Relaxed structures from a DFT study of Mo(PF3)4 adsorbed on Mo/N-terminated β-Mo2N(001)

They can include metastable forms and reference structures, such as a clean host or a free molecule. Learned potentials proposed many of the starting structures, and made any amorphous part.

A slab (F12Mo109N54P4), relaxed in rev-vdW-DF2 with the first 108 atoms held:
179
Lattice="12.7318 0 0 0 12.7318 0 0 0 27.5" pbc="T T F"
Mo 2.132 0 6
Mo 6.376 0 6
Mo 10.62 0 6
Mo 2.132 4.244 6
Mo 6.376 4.244 6
Mo 10.62 4.244 6
Mo 2.132 8.488 6
Mo 6.376 8.488 6
Mo 10.62 8.488 6
N 0.01 0 6.094
N 4.254 0 6.094
N 8.498 0 6.094
N 0.01 4.244 6.094
N 4.254 4.244 6.094
N 8.498 4.244 6.094
N 0.01 8.488 6.094
N 4.254 8.488 6.094
N 8.498 8.488 6.094
Mo 0.01 2.122 6.189
Mo 4.254 2.122 6.189
Mo 8.498 2.122 6.189
Mo 0.01 6.366 6.189
Mo 4.254 6.366 6.189
Mo 8.498 6.366 6.189
Mo 0.01 10.61 6.189
Mo 4.254 10.61 6.189
Mo 8.498 10.61 6.189
Mo 2.132 2.122 7.997
Mo 6.376 2.122 7.997
Mo 10.62 2.122 7.997
Mo 2.132 6.366 7.997
Mo 6.376 6.366 7.997
Mo 10.62 6.366 7.997
Mo 2.132 10.61 7.997
Mo 6.376 10.61 7.997
Mo 10.62 10.61 7.997
N 2.132 0 8.091
N 6.376 0 8.091
N 10.62 0 8.091
N 2.132 4.244 8.091
N 6.376 4.244 8.091
N 10.62 4.244 8.091
N 2.132 8.488 8.091
N 6.376 8.488 8.091
N 10.62 8.488 8.091
Mo 0.01 0 8.185
Mo 4.254 0 8.185
Mo 8.498 0 8.185
Mo 0.01 4.244 8.185
Mo 4.254 4.244 8.185
Mo 8.498 4.244 8.185
Mo 0.01 8.488 8.185
Mo 4.254 8.488 8.185
Mo 8.498 8.488 8.185
Mo 0.01 2.122 9.993
Mo 4.254 2.122 9.993
Mo 8.498 2.122 9.993
Mo 0.01 6.366 9.993
Mo 4.254 6.366 9.993
Mo 8.498 6.366 9.993
Mo 0.01 10.61 9.993
Mo 4.254 10.61 9.993
Mo 8.498 10.61 9.993
N 2.132 2.122 10.088
N 6.376 2.122 10.088
N 10.62 2.122 10.088
N 2.132 6.366 10.088
N 6.376 6.366 10.088
N 10.62 6.366 10.088
N 2.132 10.61 10.088
N 6.376 10.61 10.088
N 10.62 10.61 10.088
Mo 2.132 0 10.182
Mo 6.376 0 10.182
Mo 10.62 0 10.182
Mo 2.132 4.244 10.182
Mo 6.376 4.244 10.182
Mo 10.62 4.244 10.182
Mo 2.132 8.488 10.182
Mo 6.376 8.488 10.182
Mo 10.62 8.488 10.182
Mo 0.01 0 11.99
Mo 4.254 0 11.99
Mo 8.498 0 11.99
Mo 0.01 4.244 11.99
Mo 4.254 4.244 11.99
Mo 8.498 4.244 11.99
Mo 0.01 8.488 11.99
Mo 4.254 8.488 11.99
Mo 8.498 8.488 11.99
N 0.01 2.122 12.084
N 4.254 2.122 12.084
N 8.498 2.122 12.084
N 0.01 6.366 12.084
N 4.254 6.366 12.084
N 8.498 6.366 12.084
N 0.01 10.61 12.084
N 4.254 10.61 12.084
N 8.498 10.61 12.084
Mo 2.132 2.122 12.178
Mo 6.376 2.122 12.178
Mo 10.62 2.122 12.178
Mo 2.132 6.366 12.178
Mo 6.376 6.366 12.178
Mo 10.62 6.366 12.178
Mo 2.132 10.61 12.178
Mo 6.376 10.61 12.178
Mo 10.62 10.61 12.178
N 0.01 4.236 14.028
N 0.01 8.496 14.028
N 0.01 0 14.054
N 4.254 0.001 14.062
Mo 6.376 0.001 14.148
N 8.498 0 14.062
Mo 2.115 4.233 14.122
N 4.254 4.248 14.059
N 8.498 4.247 14.058
Mo 10.638 4.232 14.12
Mo 2.114 8.5 14.122
N 4.254 8.485 14.059
N 8.498 8.485 14.058
Mo 10.638 8.501 14.119
Mo 2.136 0.001 14.154
Mo 10.616 0.001 14.154
Mo 6.376 4.26 14.164
Mo 0.011 6.366 14.248
Mo 6.376 8.473 14.165
Mo 0.01 2.118 14.263
Mo 4.235 2.125 14.267
Mo 8.517 2.125 14.267
Mo 4.301 6.366 14.252
Mo 8.449 6.366 14.252
Mo 0.01 10.614 14.263
Mo 4.234 10.607 14.267
Mo 8.518 10.607 14.267
Mo 0.01 0 16.044
Mo 2.13 2.124 15.971
Mo 6.376 2.117 15.959
Mo 10.622 2.124 15.971
Mo 2.064 6.366 15.997
Mo 6.375 6.366 15.967
Mo 10.686 6.366 15.994
Mo 2.13 10.608 15.971
Mo 6.375 10.615 15.959
Mo 10.621 10.608 15.971
Mo 4.252 -0.001 16.059
Mo 8.5 -0.001 16.059
Mo 4.273 4.239 16.056
Mo 8.478 4.24 16.056
Mo 0.01 4.32 16.087
Mo 0.011 8.411 16.087
Mo 4.273 8.491 16.057
Mo 8.478 8.49 16.056
N 2.155 4.22 16.243
N 10.597 4.22 16.239
N 2.155 8.513 16.243
N 10.598 8.512 16.238
N 2.129 0 16.324
N 6.376 0 16.313
N 10.623 0.001 16.324
N 6.376 4.245 16.346
N 6.376 8.487 16.346
Mo 0.004 6.366 18.123
F 3.234 5.164 18.87
F 9.5 5.162 18.854
F 3.233 7.566 18.873
F 9.498 7.566 18.854
F 1.2 3.192 19.008
F 11.534 3.188 18.992
P 2.169 6.365 19.029
P 10.564 6.365 19.015
F 1.199 9.542 19.005
F 11.533 9.543 18.994
P -0.001 4.252 19.13
P 0 8.48 19.129
F 2.247 6.363 20.62
F 10.477 6.365 20.605
F 12.719 4.238 20.721
F 12.723 8.495 20.72

A slab (F12Mo109N54P4), relaxed in rev-vdW-DF2 with the first 108 atoms held:
179
Lattice="12.7318 0 0 0 12.7318 0 0 0 27.5" pbc="T T F"
Mo 2.132 0 6
Mo 6.376 0 6
Mo 10.62 0 6
Mo 2.132 4.244 6
Mo 6.376 4.244 6
Mo 10.62 4.244 6
Mo 2.132 8.488 6
Mo 6.376 8.488 6
Mo 10.62 8.488 6
N 0.01 0 6.094
N 4.254 0 6.094
N 8.498 0 6.094
N 0.01 4.244 6.094
N 4.254 4.244 6.094
N 8.498 4.244 6.094
N 0.01 8.488 6.094
N 4.254 8.488 6.094
N 8.498 8.488 6.094
Mo 0.01 2.122 6.189
Mo 4.254 2.122 6.189
Mo 8.498 2.122 6.189
Mo 0.01 6.366 6.189
Mo 4.254 6.366 6.189
Mo 8.498 6.366 6.189
Mo 0.01 10.61 6.189
Mo 4.254 10.61 6.189
Mo 8.498 10.61 6.189
Mo 2.132 2.122 7.997
Mo 6.376 2.122 7.997
Mo 10.62 2.122 7.997
Mo 2.132 6.366 7.997
Mo 6.376 6.366 7.997
Mo 10.62 6.366 7.997
Mo 2.132 10.61 7.997
Mo 6.376 10.61 7.997
Mo 10.62 10.61 7.997
N 2.132 0 8.091
N 6.376 0 8.091
N 10.62 0 8.091
N 2.132 4.244 8.091
N 6.376 4.244 8.091
N 10.62 4.244 8.091
N 2.132 8.488 8.091
N 6.376 8.488 8.091
N 10.62 8.488 8.091
Mo 0.01 0 8.185
Mo 4.254 0 8.185
Mo 8.498 0 8.185
Mo 0.01 4.244 8.185
Mo 4.254 4.244 8.185
Mo 8.498 4.244 8.185
Mo 0.01 8.488 8.185
Mo 4.254 8.488 8.185
Mo 8.498 8.488 8.185
Mo 0.01 2.122 9.993
Mo 4.254 2.122 9.993
Mo 8.498 2.122 9.993
Mo 0.01 6.366 9.993
Mo 4.254 6.366 9.993
Mo 8.498 6.366 9.993
Mo 0.01 10.61 9.993
Mo 4.254 10.61 9.993
Mo 8.498 10.61 9.993
N 2.132 2.122 10.088
N 6.376 2.122 10.088
N 10.62 2.122 10.088
N 2.132 6.366 10.088
N 6.376 6.366 10.088
N 10.62 6.366 10.088
N 2.132 10.61 10.088
N 6.376 10.61 10.088
N 10.62 10.61 10.088
Mo 2.132 0 10.182
Mo 6.376 0 10.182
Mo 10.62 0 10.182
Mo 2.132 4.244 10.182
Mo 6.376 4.244 10.182
Mo 10.62 4.244 10.182
Mo 2.132 8.488 10.182
Mo 6.376 8.488 10.182
Mo 10.62 8.488 10.182
Mo 0.01 0 11.99
Mo 4.254 0 11.99
Mo 8.498 0 11.99
Mo 0.01 4.244 11.99
Mo 4.254 4.244 11.99
Mo 8.498 4.244 11.99
Mo 0.01 8.488 11.99
Mo 4.254 8.488 11.99
Mo 8.498 8.488 11.99
N 0.01 2.122 12.084
N 4.254 2.122 12.084
N 8.498 2.122 12.084
N 0.01 6.366 12.084
N 4.254 6.366 12.084
N 8.498 6.366 12.084
N 0.01 10.61 12.084
N 4.254 10.61 12.084
N 8.498 10.61 12.084
Mo 2.132 2.122 12.178
Mo 6.376 2.122 12.178
Mo 10.62 2.122 12.178
Mo 2.132 6.366 12.178
Mo 6.376 6.366 12.178
Mo 10.62 6.366 12.178
Mo 2.132 10.61 12.178
Mo 6.376 10.61 12.178
Mo 10.62 10.61 12.178
N 4.263 0.001 14.04
N 8.507 0 14.043
Mo 10.624 0.006 13.967
N 0.016 4.242 14.059
N 4.255 4.246 14.061
Mo 6.376 4.235 14.15
N 8.502 4.248 14.062
Mo 10.622 4.253 14.146
Mo 10.622 8.446 14.127
N 0.014 8.483 14.055
N 4.257 8.494 14.065
N 8.5 8.491 14.056
N 0.011 12.728 14.079
Mo 2.126 12.727 14.052
Mo 6.382 12.715 14.148
Mo 8.486 2.131 14.247
Mo 2.133 4.235 14.161
Mo 2.13 8.488 14.154
Mo 6.375 8.505 14.165
Mo 0.012 2.11 14.261
Mo 4.27 2.134 14.256
Mo 4.246 6.372 14.262
Mo 8.525 6.37 14.267
Mo 12.73 6.365 14.272
Mo 0.022 10.634 14.268
Mo 4.251 10.609 14.265
Mo 8.48 10.617 14.257
Mo 10.639 10.601 15.946
Mo 4.283 0.017 16.026
Mo 2.121 2.106 15.978
Mo 10.626 2.112 15.994
Mo 6.365 2.157 15.954
Mo 12.716 4.237 16.049
Mo 2.139 6.358 15.968
Mo 6.38 6.37 15.963
Mo 10.639 6.363 15.989
Mo 8.512 8.463 16.047
Mo 12.73 8.518 16.045
Mo 2.141 10.603 15.957
Mo 6.417 10.594 15.996
N 10.586 12.717 16.029
Mo 8.37 0.049 16.072
Mo 4.249 4.29 16.056
Mo 8.491 4.271 16.055
Mo 4.233 8.471 16.06
Mo 12.729 0.129 16.244
N 2.184 12.688 16.153
N 6.321 0.023 16.314
N 2.119 4.239 16.314
N 6.37 4.251 16.325
N 10.605 4.253 16.31
N 2.114 8.474 16.323
N 6.373 8.482 16.317
N 10.619 8.471 16.302
Mo 10.134 12.588 18.054
F 1.983 1.77 18.269
F 7.102 10.782 18.316
P 0.664 0.668 18.393
P 8.093 12.024 18.916
F 12.299 10.023 18.961
F 6.867 0.286 19.152
F 1.529 12.333 19.198
F 8.544 2.561 19.297
F 10.838 3.074 19.272
P 10.915 10.773 19.288
P 9.926 1.766 19.407
F 10.023 9.449 19.361
F 0.129 1.439 19.663
F 8.021 11.398 20.382
F 11.179 10.874 20.852
F 9.969 1.694 20.991

A slab (F12Mo109N54P4), relaxed in rev-vdW-DF2 with the first 108 atoms held:
179
Lattice="12.7318 0 0 0 12.7318 0 0 0 27.5" pbc="T T F"
Mo 2.132 0 6
Mo 6.376 0 6
Mo 10.62 0 6
Mo 2.132 4.244 6
Mo 6.376 4.244 6
Mo 10.62 4.244 6
Mo 2.132 8.488 6
Mo 6.376 8.488 6
Mo 10.62 8.488 6
N 0.01 0 6.094
N 4.254 0 6.094
N 8.498 0 6.094
N 0.01 4.244 6.094
N 4.254 4.244 6.094
N 8.498 4.244 6.094
N 0.01 8.488 6.094
N 4.254 8.488 6.094
N 8.498 8.488 6.094
Mo 0.01 2.122 6.189
Mo 4.254 2.122 6.189
Mo 8.498 2.122 6.189
Mo 0.01 6.366 6.189
Mo 4.254 6.366 6.189
Mo 8.498 6.366 6.189
Mo 0.01 10.61 6.189
Mo 4.254 10.61 6.189
Mo 8.498 10.61 6.189
Mo 2.132 2.122 7.997
Mo 6.376 2.122 7.997
Mo 10.62 2.122 7.997
Mo 2.132 6.366 7.997
Mo 6.376 6.366 7.997
Mo 10.62 6.366 7.997
Mo 2.132 10.61 7.997
Mo 6.376 10.61 7.997
Mo 10.62 10.61 7.997
N 2.132 0 8.091
N 6.376 0 8.091
N 10.62 0 8.091
N 2.132 4.244 8.091
N 6.376 4.244 8.091
N 10.62 4.244 8.091
N 2.132 8.488 8.091
N 6.376 8.488 8.091
N 10.62 8.488 8.091
Mo 0.01 0 8.185
Mo 4.254 0 8.185
Mo 8.498 0 8.185
Mo 0.01 4.244 8.185
Mo 4.254 4.244 8.185
Mo 8.498 4.244 8.185
Mo 0.01 8.488 8.185
Mo 4.254 8.488 8.185
Mo 8.498 8.488 8.185
Mo 0.01 2.122 9.993
Mo 4.254 2.122 9.993
Mo 8.498 2.122 9.993
Mo 0.01 6.366 9.993
Mo 4.254 6.366 9.993
Mo 8.498 6.366 9.993
Mo 0.01 10.61 9.993
Mo 4.254 10.61 9.993
Mo 8.498 10.61 9.993
N 2.132 2.122 10.088
N 6.376 2.122 10.088
N 10.62 2.122 10.088
N 2.132 6.366 10.088
N 6.376 6.366 10.088
N 10.62 6.366 10.088
N 2.132 10.61 10.088
N 6.376 10.61 10.088
N 10.62 10.61 10.088
Mo 2.132 0 10.182
Mo 6.376 0 10.182
Mo 10.62 0 10.182
Mo 2.132 4.244 10.182
Mo 6.376 4.244 10.182
Mo 10.62 4.244 10.182
Mo 2.132 8.488 10.182
Mo 6.376 8.488 10.182
Mo 10.62 8.488 10.182
Mo 0.01 0 11.99
Mo 4.254 0 11.99
Mo 8.498 0 11.99
Mo 0.01 4.244 11.99
Mo 4.254 4.244 11.99
Mo 8.498 4.244 11.99
Mo 0.01 8.488 11.99
Mo 4.254 8.488 11.99
Mo 8.498 8.488 11.99
N 0.01 2.122 12.084
N 4.254 2.122 12.084
N 8.498 2.122 12.084
N 0.01 6.366 12.084
N 4.254 6.366 12.084
N 8.498 6.366 12.084
N 0.01 10.61 12.084
N 4.254 10.61 12.084
N 8.498 10.61 12.084
Mo 2.132 2.122 12.178
Mo 6.376 2.122 12.178
Mo 10.62 2.122 12.178
Mo 2.132 6.366 12.178
Mo 6.376 6.366 12.178
Mo 10.62 6.366 12.178
Mo 2.132 10.61 12.178
Mo 6.376 10.61 12.178
Mo 10.62 10.61 12.178
N 0.012 8.489 14.038
Mo 2.132 8.486 14.035
N 4.252 8.487 14.037
N 0.008 0.001 14.056
Mo 2.132 0.034 14.125
N 4.255 0 14.057
N 0.009 4.244 14.058
Mo 2.132 4.212 14.129
N 4.255 4.243 14.057
N 8.498 4.245 14.065
N 8.498 8.488 14.075
N 8.498 12.73 14.066
Mo 10.624 4.249 14.157
Mo 6.374 4.252 14.159
Mo 6.357 8.483 14.163
Mo 10.639 8.494 14.164
Mo 6.371 12.727 14.158
Mo 10.622 12.723 14.159
Mo 0.026 2.126 14.272
Mo 4.239 2.118 14.273
Mo 8.497 2.122 14.257
Mo 0.003 6.375 14.264
Mo 4.271 6.376 14.265
Mo 8.494 6.365 14.267
Mo 4.263 10.601 14.264
Mo 8.502 10.611 14.268
Mo 12.722 10.601 14.265
Mo 2.139 6.366 15.945
Mo 2.125 10.612 15.94
Mo 2.132 2.123 15.982
Mo 6.382 2.12 15.965
Mo 10.614 2.125 15.964
Mo 6.393 6.357 15.971
Mo 10.597 6.357 15.963
Mo 6.4 10.619 15.963
Mo 10.604 10.618 15.972
Mo 0.004 0.006 16.05
Mo 8.5 0.023 16.063
Mo 4.259 4.238 16.051
Mo 8.496 4.222 16.063
Mo 0.012 4.255 16.058
N 2.133 8.489 16.132
Mo 4.317 8.495 16.071
Mo 8.499 8.487 16.063
Mo 12.681 8.481 16.072
Mo 4.251 12.718 16.059
N 2.127 0.012 16.276
N 6.374 0 16.326
N 10.621 0.002 16.33
N 2.136 4.234 16.283
N 6.375 4.243 16.33
N 10.622 4.244 16.326
N 6.409 8.49 16.34
N 10.589 8.486 16.342
Mo 2.138 8.504 18.203
F 3.638 11.663 18.717
F 0.643 5.358 18.765
F 3.037 5.234 19.03
F 5.223 7.028 18.968
F 11.788 9.99 18.956
P 2.398 10.673 19.049
F 1.244 11.781 19.011
P 1.885 6.344 19.078
F 11.664 7.602 19.204
P 4.237 8.271 19.204
P 0.043 8.75 19.209
F 5.348 9.42 19.181
F 2.613 10.779 20.622
F 1.692 6.254 20.653
F 4.238 8.124 20.789
F 0.047 8.923 20.791

A slab (F12Mo109N54P4), relaxed in rev-vdW-DF2 with the first 108 atoms held:
179
Lattice="12.7318 0 0 0 12.7318 0 0 0 27.5" pbc="T T F"
Mo 2.132 0 6
Mo 6.376 0 6
Mo 10.62 0 6
Mo 2.132 4.244 6
Mo 6.376 4.244 6
Mo 10.62 4.244 6
Mo 2.132 8.488 6
Mo 6.376 8.488 6
Mo 10.62 8.488 6
N 0.01 0 6.094
N 4.254 0 6.094
N 8.498 0 6.094
N 0.01 4.244 6.094
N 4.254 4.244 6.094
N 8.498 4.244 6.094
N 0.01 8.488 6.094
N 4.254 8.488 6.094
N 8.498 8.488 6.094
Mo 0.01 2.122 6.189
Mo 4.254 2.122 6.189
Mo 8.498 2.122 6.189
Mo 0.01 6.366 6.189
Mo 4.254 6.366 6.189
Mo 8.498 6.366 6.189
Mo 0.01 10.61 6.189
Mo 4.254 10.61 6.189
Mo 8.498 10.61 6.189
Mo 2.132 2.122 7.997
Mo 6.376 2.122 7.997
Mo 10.62 2.122 7.997
Mo 2.132 6.366 7.997
Mo 6.376 6.366 7.997
Mo 10.62 6.366 7.997
Mo 2.132 10.61 7.997
Mo 6.376 10.61 7.997
Mo 10.62 10.61 7.997
N 2.132 0 8.091
N 6.376 0 8.091
N 10.62 0 8.091
N 2.132 4.244 8.091
N 6.376 4.244 8.091
N 10.62 4.244 8.091
N 2.132 8.488 8.091
N 6.376 8.488 8.091
N 10.62 8.488 8.091
Mo 0.01 0 8.185
Mo 4.254 0 8.185
Mo 8.498 0 8.185
Mo 0.01 4.244 8.185
Mo 4.254 4.244 8.185
Mo 8.498 4.244 8.185
Mo 0.01 8.488 8.185
Mo 4.254 8.488 8.185
Mo 8.498 8.488 8.185
Mo 0.01 2.122 9.993
Mo 4.254 2.122 9.993
Mo 8.498 2.122 9.993
Mo 0.01 6.366 9.993
Mo 4.254 6.366 9.993
Mo 8.498 6.366 9.993
Mo 0.01 10.61 9.993
Mo 4.254 10.61 9.993
Mo 8.498 10.61 9.993
N 2.132 2.122 10.088
N 6.376 2.122 10.088
N 10.62 2.122 10.088
N 2.132 6.366 10.088
N 6.376 6.366 10.088
N 10.62 6.366 10.088
N 2.132 10.61 10.088
N 6.376 10.61 10.088
N 10.62 10.61 10.088
Mo 2.132 0 10.182
Mo 6.376 0 10.182
Mo 10.62 0 10.182
Mo 2.132 4.244 10.182
Mo 6.376 4.244 10.182
Mo 10.62 4.244 10.182
Mo 2.132 8.488 10.182
Mo 6.376 8.488 10.182
Mo 10.62 8.488 10.182
Mo 0.01 0 11.99
Mo 4.254 0 11.99
Mo 8.498 0 11.99
Mo 0.01 4.244 11.99
Mo 4.254 4.244 11.99
Mo 8.498 4.244 11.99
Mo 0.01 8.488 11.99
Mo 4.254 8.488 11.99
Mo 8.498 8.488 11.99
N 0.01 2.122 12.084
N 4.254 2.122 12.084
N 8.498 2.122 12.084
N 0.01 6.366 12.084
N 4.254 6.366 12.084
N 8.498 6.366 12.084
N 0.01 10.61 12.084
N 4.254 10.61 12.084
N 8.498 10.61 12.084
Mo 2.132 2.122 12.178
Mo 6.376 2.122 12.178
Mo 10.62 2.122 12.178
Mo 2.132 6.366 12.178
Mo 6.376 6.366 12.178
Mo 10.62 6.366 12.178
Mo 2.132 10.61 12.178
Mo 6.376 10.61 12.178
Mo 10.62 10.61 12.178
N 0.009 4.251 14.048
N 0.009 12.724 14.048
N 4.253 0.005 14.055
N 8.498 0.005 14.055
Mo 2.115 4.25 14.129
N 4.253 4.24 14.056
N 8.498 4.24 14.055
Mo 10.635 4.249 14.126
N 0.009 8.488 14.051
Mo 2.135 8.488 14.149
N 4.254 8.489 14.06
Mo 6.375 8.489 14.147
N 8.497 8.488 14.06
Mo 10.616 8.487 14.149
Mo 2.116 12.726 14.126
Mo 10.635 12.726 14.13
Mo 6.375 0.013 14.158
Mo 6.376 4.23 14.158
Mo 0.009 2.122 14.252
Mo 4.303 2.122 14.25
Mo 8.448 2.122 14.25
Mo 0.009 6.37 14.256
Mo 4.235 6.364 14.264
Mo 8.516 6.364 14.264
Mo 0.01 10.605 14.257
Mo 4.236 10.612 14.264
Mo 8.514 10.612 14.264
Mo 2.038 2.123 16.022
Mo 6.376 2.122 15.969
Mo 10.713 2.121 16.022
Mo 2.132 6.367 15.966
Mo 6.376 6.37 15.959
Mo 10.62 6.366 15.966
Mo 0.01 8.488 16.041
Mo 2.13 10.61 15.966
Mo 6.376 10.605 15.96
Mo 10.621 10.609 15.966
Mo 0.007 0.092 16.095
Mo 0.011 4.151 16.094
Mo 4.278 4.25 16.052
Mo 8.471 4.25 16.052
Mo 4.25 8.487 16.057
Mo 8.501 8.487 16.057
Mo 4.279 12.725 16.051
Mo 8.473 12.724 16.052
N 2.165 4.276 16.245
N 10.586 4.275 16.24
N 2.164 12.7 16.239
N 10.585 12.699 16.245
N 6.376 0.002 16.343
N 6.375 4.242 16.343
N 2.128 8.488 16.321
N 6.375 8.487 16.31
N 10.623 8.487 16.321
Mo 0.011 2.121 18.203
F 1.399 11.735 18.945
F 3.094 0.674 18.979
F 9.622 0.745 18.973
F 3.132 3.499 18.971
F 9.661 3.572 18.979
F 1.453 5.183 19.011
F 11.357 5.24 18.951
F 11.3 11.791 19.003
P 1.506 0.586 19.171
P 11.206 0.645 19.193
P 1.549 3.597 19.195
P 11.248 3.657 19.172
F 1.562 0.496 20.756
F 11.122 0.597 20.778
F 1.635 3.639 20.779
F 11.193 3.744 20.757
